Calculated properties

| Crystal | Symmetry | System | Functional | Remark | Result | measured |
|---|---|---|---|---|---|---|
| HfZr3O8 | C2/c | - | PBEsol | doubtful | directional harmonic mean hole mass ⟨1/mh*⟩⁻¹ 1.676 m₀ | - |
| W2S3Te | Imm2 | -1.2% biaxial strain in the (010) plane | PBE+D3(BJ) | - | calculated VBM–CBM gap 0.3 eV | - |
| wurtzite BN | - | +0.5% biaxial strain in the (10-10) plane | PBEsol | - | static dielectric constant 7 | unstrained BN (phase not stated): static permittivity = 7.1 |
| Ga6N5P | P-6m2, no. 187 | - | PBE+D3(BJ) | - | crystal density 4.251 g/cc; mean nearest-neighbor separation 1.936 Å; a-axis lattice constant 3.354 Å; lattice parameter c 20.83 Å; average nearest-neighbor distance at the 3-coordinate Ga site 1.936 Å | - |
| Sn2AuCu2Ag | I4mm, no. 107 | - | PBEsol | - | a-axis lattice constant 4.114 Å; lattice parameter c 12.64 Å; crystal density 10.39 g/cc; mean nearest-neighbor separation 2.674 Å | - |
| AlFeLiF6 | P321, no. 150 | - | PBE+U | - | a-axis lattice constant 8.534 Å; lattice parameter c 4.735 Å | - |
| PdRbCsIBr5 | Imm2, no. 44 | - | rev-vdW-DF2 | - | min. optical phonon freq. at Γ (imag. as negative) 28.02 cm⁻¹ | - |
| W2GeSi3 | Pm, no. 6 | +3% uniaxial strain along [001] | PBEsol | - | mean atomic volume 14 A^3/atom | - |